Simulation summary

| Formula | Symmetry | Theory | Result |
|---|---|---|---|
| RbMg4As2P | P4/mmm | r2SCAN+rVV10 shifted to the HSE06 gap | ordinary index no at 589 nm (E ⊥ c) 2.93; c-axis refractive index at 589 nm 2.91 |
| RbBi2Br7 (rubidium bismuth bromide) | P-1, #2 | r2SCAN shifted to the HSE06 gap+SOC | index of refraction at 23° to the a-axis for a wavelength of 589 nm 2.37; refractive index at 589 nm at 28° to the c axis 2.40; principal refractive index at 589 nm (27° from b) 2.43 |
| Sr2CuWO6 | I4/m | r2SCAN shifted to the HSE06 gap | ordinary index no at 589 nm (E ⊥ c) 2.22; c-axis refractive index at 589 nm 2.02 |
| KMnSn2Cl8 (potassium manganese tin chloride) | P-1, #2 | r2SCAN+U+rVV10 shifted to the HSE06 gap | index of refraction at 20° to the a-axis for a wavelength of 589 nm 1.87; refractive index at 589 nm at 35° to the c axis 2.02; principal refractive index at 589 nm (20° from b) 2.30 |
| Ba2NiPoO6 | C2/m, #12 | r2SCAN+U shifted to the HSE06 gap | index of refraction at 12° to the a-axis for a wavelength of 589 nm 2.30; real part of the refractive index for E ∥ b at 589 nm 2.31; refractive index at 589 nm at 33° to the c axis 2.33 |
| Sr11InP9 | Iba2 | r2SCAN+rVV10 shifted to the HSE06 gap | RI at 589 nm (along a) 3.50; real part of the refractive index for E ∥ b at 589 nm 3.51; c-axis refractive index at 589 nm 3.67 |
| CsCeSe2 (cesium cerium selenide) | P63/mmc, #194 | r2SCAN+rVV10 shifted to the HSE06 gap | ordinary index no at 589 nm (E ⊥ c) 2.20; c-axis refractive index at 589 nm 2.12 |
| La2H2ICl3 | P3m1, #156 | r2SCAN+rVV10 shifted to the HSE06 gap | ordinary index no at 589 nm (E ⊥ c) 2.11; c-axis refractive index at 589 nm 2.00 |
| NaGa3O2F6 | P-3m1, #164 | r2SCAN shifted to the HSE06 gap | ordinary index no at 589 nm (E ⊥ c) 1.53; c-axis refractive index at 589 nm 1.47 |
| Li2PbTcCl8 (lithium lead technetium chloride) | P-1, #2 | r2SCAN+rVV10 shifted to the HSE06 gap | principal refractive index at 589 nm (31° from b) 2.01; index of refraction at 26° to the a-axis for a wavelength of 589 nm 2.15; refractive index at 589 nm at 9° to the c axis 2.30 |
| monoclinic Y2MoO6 | - | r2SCAN shifted to the HSE06 gap | real part of the refractive index for E ∥ b at 589 nm 2.13; refractive index at 589 nm at 4° to the c axis 2.19; refractive index (589 nm, nearly ⊥ bc plane) 2.24 |
| Ni3(PO4)2 | P-1, #2 | r2SCAN+U shifted to the HSE06 gap | refractive index at 589 nm at 28° to the c axis 1.76; index of refraction at 25° to the a-axis for a wavelength of 589 nm 1.80; principal refractive index at 589 nm approximately along b* 1.81 |
| CoVO4 (cobalt vanadium oxide) | Cmcm, #63 | r2SCAN+U shifted to the HSE06 gap | RI at 589 nm (along a) 2.37; real part of the refractive index for E ∥ b at 589 nm 2.49; c-axis refractive index at 589 nm 2.46 |
| Ba5O(PO4)3 | P63/m, #176 | r2SCAN shifted to the HSE06 gap | ordinary index no at 589 nm (E ⊥ c) 1.69; c-axis refractive index at 589 nm 1.67 |
| AgBi2S3Cl | P21/m, #11 | r2SCAN shifted to the HSE06 gap+SOC | refractive index at 589 nm at 48° to the c axis 3.68; real part of the refractive index for E ∥ b at 589 nm 4.61; index of refraction at 35° to the a-axis for a wavelength of 589 nm 4.63 |
| NH4LiBeF4 | Pna21, #33 | r2SCAN shifted to the HSE06 gap | RI at 589 nm (along a) 1.36; real part of the refractive index for E ∥ b at 589 nm 1.35; c-axis refractive index at 589 nm 1.35 |